## reaction Mo((CH3)3CN)2Cl2* → Mo(CH3C(CH2)(CH3)N)((CH3)3CN)Cl2* + H* on Mo(110) precovered with 9.1 CO per nm², A = 1.75 nm²
rev-vdW-DF2 results
remark: this method missed its lab check on clean surfaces' barriers; the surface itself rearranges; the layer rearranges into a higher form than its reference, and a lower one may exist; any barrier to entering the layer is left out
energy of the transition state relative to the gas-phase reactant: -1.63 eV

## O vacancy near the SiO₂ interface on the polar faces of 4H-SiC (model 3), d = 0.8 Å into a-SiO₂ from interface 1, 4H-SiC(0001) Si face / a-SiO₂, 2 Si nearest neighbors
TASK results
remark: one site in one model; one charge is only metastable; the same calculation in HSE06 missed its lab check
transition level above valence band of 4H-SiC (+2/0): -0.56 eV
transition level above valence band of 4H-SiC (+1/0): -1.35 eV